DFT results

compound & case & functional & remark & result \\
\hline
Co/Si-terminated CoSi(100) slab with Ge substituted for one of its top-layer Si atoms & - & rev-vdW-DF2 & this method missed its lab check on pure metals & E$_{segr}$ from a like site at 4.4 Å depth to this site (negative if exothermic) -0.77 eV \\
Bi diffusion along the Σ9 (221)[1-10] symmetric tilt grain boundary in fcc Cu & - & PBEsol & the same calculation in r2SCAN missed its lab check & total activation energy for diffusion along [1$\bar{1}$0] 1.09 eV \\
TiN(111), with a full layer of F in the places of the next N & reaction F* + aniline → NHPh* + HF, 0.93 nm² cell & rev-vdW-DF2//r2SCAN+rVV10 & not checked against measurements & final-state energy with products adsorbed, relative to reactants at infinite separation 1.00 eV; reaction energy from the separated reactants to the separated products 1.22 eV; energy of desorption of the volatile product 0.22 eV \\
BMe3 adsorbed on bare anatase TiO2(101) & coverage 0.86 per nm², intact & ωB97M-V//r2SCAN+rVV10 & not checked against measurements & adsorption energy, negative when adsorption is favourable -0.67 eV \\